Simulation summary

| compound | system | theory | remark | result |
|---|---|---|---|---|
| the gas-phase protolysis Ir(acac)(cod) + HCl → Ir(cod)Cl + Hacac | Hacac: acetylacetone (enol), acac: acetylacetonate, cod: 1,5-cyclooctadiene | PBE0-D3(BJ)//ωB97X-D3(BJ) | the same calculation in ωB97M-V missed its lab check on transition metals' reaction enthalpies | enthalpy change from reactants to products at 298 K 55.9 kJ/mol |
| a-InGaZnO4 at a low density of 4.75 g/cm³ | O atom (bonded to 3 In and 1 Zn; 3.39 Å from the defect) at interstitial H (charge +1; as a hydroxyl; nearest metals In at 2.8 Å, In at 2.8 Å, Ga at 2.8 Å, In at 2.9 Å and Ga at 2.9 Å) | LAK on r2SCAN geometries | such values missed their lab check; a learned potential made the glass; the sign means little, as η is near 1 | ¹⁷O quadrupolar coupling constant C_Q 1.62 MHz |
| polar orthorhombic (Pca21) ZrO2 with Ge on 6.25% of the cation sites | stress-free, one SQS (Zr30Ge2O64), homogeneous switching, polar layers become spacers and spacers become polar | r2SCAN meta-GGA | not checked against measurements | energy of the switched state relative to the initial state, with the dopant sites unchanged 0.0 meV per formula unit; Ps along c (ΔP/2) 40.3 μC cm⁻² |
| amorphous Al2O3 with 7.2 OH per nm² | reaction O-H* + MoO2Cl2 → O-MoO2Cl* + HCl at a full inhibitor layer of (diethylamino)trimethylsilane (bound by SiMe3(NEt2) + H* → SiC3H9* + C4H11N; 2.7 per nm²), 1.11 nm² cell | r2SCAN+rVV10 | one patch of a glass that a learned potential made; the slab has a lower form | H–Cl distance between the reacting atoms in the transition state 1.44 Å; Mo–O distance between the reacting atoms in the transition state 1.93 Å; O–H distance between the reacting atoms in the transition state 1.36 Å; Mo–Cl distance between the reacting atoms in the transition state 2.85 Å |
| the reaction SiH2OC(CF3)(CHC(CF3)(O))* → SiHOC(CF3)(CHC(CF3)(O))* + H* on Ru(0001) | - | r2SCAN+rVV10//rev-vdW-DF2 | not checked against measurements | reaction energy for separately adsorbed reactants and products -0.07 eV |
| amorphous In-Ga mixed oxide with a molar In-to-Ga ratio of 3:1 | O atom (bonded to 3 In at 2.11 to 2.19 Å), defect-free quenched configuration #3 | r2SCAN meta-GGA | such values missed their lab check; a learned potential made the glass | ¹⁷O quadrupolar coupling constant C_Q 4.51 MHz; quadrupole asymmetry parameter η 0.73 |
| bare Mo(110) slab | C atom (in C6H5CoO; bonded to O and Co, and to 3 Mo of the surface) of the adsorbed product of the step CoCp(CO)2 → Co(C5H5)(CO)* + CO*, at a coverage of 0.89/nm² | PBEsol ΔSCF on r2SCAN+rVV10 geometries | its lab check passed, but had no case like this; the product may have lower forms | BE(C 1s) relative to the Fermi edge with single-line experimental calibration 284.69 eV |
| pyrrole adsorbed on hydroxylated monoclinic HfO2(-111), with 2.3 terminal OH and 2.3 bridging OH per nm² | intact molecule, surface coverage 0.76 nm^-2 | r2SCAN+rVV10 | - | shortest bond from adsorbate C to surface Hf 2.74 Å; shortest N-H···O hydrogen bond length, from adsorbate H to acceptor O 1.79 Å; largest change in N–H bond distance upon adsorption 0.027 Å; largest C-C bond length change upon adsorption 0.020 Å; largest change in C–N bond distance upon adsorption -0.015 Å |
| diamond (C) | Se_C defect, [defect] = 1×10²⁰ cm⁻³, q = +2, ignoring scattering from mobile carriers | HSE06 (partly with r2SCAN force constants) + T-matrix and Boltzmann transport | the same calculation in r2SCAN missed its lab check on dopants that give free carriers; from a small supercell, whose images affect the defect strongly | avg. phonon-defect scattering rate (ΔIFC only, f = 4 THz) 0.057 ns⁻¹; avg. phonon-defect scattering rate (ΔIFC only, f = 6 THz) 0.31 ns⁻¹; avg. phonon-defect scattering rate (ΔIFC only, f = 8 THz) 1.1 ns⁻¹; avg. phonon-defect scattering rate (ΔIFC only, f = 12 THz) 7.2 ns⁻¹; avg. phonon-defect scattering rate (ΔIFC only, f = 16 THz) 49 ns⁻¹; avg. phonon-defect scattering rate (ΔIFC only, f = 24 THz) 62 ns⁻¹ |
| gaseous GaCl(NEtMe) | name: chloro(ethylmethylamido)gallium | PBE0-D3(BJ)//ωB97X-D3(BJ) | not checked against measurements | ionization energy without geometry relaxation 8.22 eV; vertical electron affinity EA_v 1.51 eV; EA (adiabatic) 2.25 eV; negative-ion vertical detachment energy 2.82 eV |
| gaseous FeI2(CO)3 | name: tricarbonyldiiodoiron | ωB97M-V//ωB97X-D3(BJ) | a ground state's spin is unsure | iron 3d content of the orbital vacated by vertical electron removal 70 %; iodine 5p content of the orbital vacated by vertical electron removal 27 %; rms radius of the hole orbital for vertical ionization 1.7 Å |
| monoclinic (P21/c) Hf0.5Zr0.5O2 with Al on 18.8% of the cation sites and compensating vacancies on 4.69% of the O sites | stress-free, one quasi-random Hf13Zr13Al6O61 cell | HSE06 hybrid DFT | not checked against measurements | minimum pseudocubic lattice parameter 5.056 Å; intermediate edge length of the pseudocubic cell 5.127 Å; longest cell edge in the pseudocubic setting 5.219 Å |
| (100) surface of Si0.5Ge0.5 in the 2×1 reconstruction with one Cl at each end of every dimer | etch step (*Ge)2SiCl2 + HCl(g) → (*Ge)SiCl3 + *GeH (HCl breaking the Si-Ge back bond; once the site has reacted with 1 HCl), Si site with initial bond lengths Si-Cl 2.05, 2.07 Å and Si-Ge 2.40, 2.41 Å, breaking the 2.41 Å bond, 1.22 nm² cell | r2SCAN+rVV10 | not checked against measurements; includes the strain of a crowded layer; one random arrangement of the alloy; other bonds change too | E(product) − E(separated reactants) 0.48 eV |
| β-Si3N4(0001) surface terminated with 6.0 NH2 and 6.0 NH per nm² | band of the twist of NH2 bonded to two Si (one mode per cell) at the reacting site after the step N-MoCl4* + NH3 → N-MoCl3(NH2)* + HCl (earlier: MoCl5 binds at N-H and loses Cl as HCl; one surface proton had also moved), cell area 1.5 nm² | rev-vdW-DF2 | not checked against measurements; the product may have lower forms | surface-normal component of the infrared intensity per cell 0.9 km/mol |
| TiN(100) (clean surface) | reaction MoOF4 → MoOF4* (between the inhibitors) at a full inhibitor layer of butanethiol (bound by BuSH → C4H9S* + ½ H2; 5.6 per nm²), less one molecule per cell,, 1.78 nm² supercell | rev-vdW-DF2//r2SCAN+rVV10 | not checked against measurements; other bonds change too; the reference layer relaxed to a lower form | reaction energy before product desorption, relative to the separated reactants -1.30 eV |
| N_O defect in a-Ga-Zn-O (Ga/Zn = 1/1) | O site with d(O–Ga) = 1.91 Å and d(O–Zn) = 1.98, 2.00, 2.02 Å in the defect-free cell | HSE06 hybrid DFT | a learned potential made the glass; not checked against measurements, and a related check on crystals missed; one site in one model | ΔE for filling V_O with ½N2 (q = 0 → -1, EF = E_CBM, negative if favorable) -0.30 eV; ΔE for filling V_O with ½N2 (q = +2 → -1, EF = E_CBM, negative if favorable) 0.36 eV |
| CHCHCHCCH adsorbed on Si-terminated IrSi(011) (axes b < a < c) | - | rev-vdW-DF2 | - | shortest C–Si bond length between adsorbate and surface 1.88 Å; shortest C–Ir bond length between adsorbate and surface 2.04 Å; length of the C–H bond in the adsorbed state 1.10 Å; maximum C–C bond distance in the adsorbate 1.45 Å |
| SiH2Br2* → SiHBr2* + H* on the Si-terminated NbSi2(10-12) surface | - | RPBE//rev-vdW-DF2 | it probably has a faster way to split | forward activation barrier from the adsorbed reactant 0.02 eV; ETS − E(gas-phase reactant) -0.06 eV |
| hydroxylated α-cristobalite SiO2(101) (4.9 OH/nm², single silanols) | etch step (*O)Si(CH3)3 + HF(g) + NH3(g) → *OH + NH3(g) + SiF(CH3)3(g) (HF breaking the last Si-O back bond, with NH3 as the proton's relay), 1.63 nm² surface cell | HSE06-D3(BJ)//r2SCAN+rVV10 | r2SCAN+rVV10 missed its lab check on barriers; a higher saddle may lie on the way; a lower path may exist; other bonds change too; the saddle covers only a later part of the step | reaction barrier measured from the adsorbed initial state 1.32 eV; transition-state energy relative to the separated reactants -0.21 eV; maximum energy increase from any state to any later state along the reaction path, counting desorption 1.58 eV |
| the aqueous cleavage of the Si-O bond of SiF2-O in the ring SiF2O(SiH2O)2 (a cluster model of strained SiO2) by acid hydrolysis with H3O⁺ | 3 further explicit waters, etchant at 1 mol/L, associative path | ωB97M-V/SMD//B3LYP-D4 | this method missed its lab check; in ωB97M-V/SMD it lies below a neighboring minimum, so is no barrier from that side; probably too high, as the hydronium must stay beside the bond | first transition-state free energy referenced to the reactants at infinite separation (silicon–oxygen bond formation, 25 °C) 67.9 kJ/mol; ΔG(isolated reactants → TS3) at 25 °C with Si-O bond breaking and H transfer in TS3 65.7 kJ/mol |
| gas-phase reaction Si(OH)(OMe)3 → Si(OMe)3 + OH | - | a collision-limit estimate on r2SCAN-D4//PBE0-D3(BJ) | not checked against measurements | log10 of an upper bound on the high-pressure rate constant in s⁻¹ at 200 °C -42.3; log10 of an upper bound on the high-pressure rate constant in s⁻¹ at 300 °C -31.8; log10 of an upper bound on the high-pressure rate constant in s⁻¹ at 400 °C -24.4 |
| SiCl2(ads) on Rh(211) | - | optB88-vdW//rev-vdW-DF2 | the same calculation in rev-vdW-DF2 missed its lab check on binding energies; some starts fell apart, so it may be short-lived | harmonic Gibbs free energy of adsorption at 10 Pa and 200 °C -2.41 eV; harmonic Gibbs free energy of adsorption at 10 Pa and 300 °C -2.15 eV; harmonic Gibbs free energy of adsorption at 10 Pa and 400 °C -1.89 eV |
| F* on clean RuO2(110) | surface coverage 0.85 /nm² | rev-vdW-DF2 | the same calculation in r2SCAN+rVV10 missed its lab check | adsorbate binding energy Eb (more negative = stronger binding) -4.19 eV; E(adsorbate/surface) − E(surface) − ½E(F2) -3.01 eV |
| gas-phase electron-impact dissociative ionization e + FeF2 → FeF⁺ + F + 2e | - | B2GP-PLYP-D3(BJ)//ωB97X-D3(BJ) | not checked against measurements | thermochemical onset at 0 K 13.91 eV |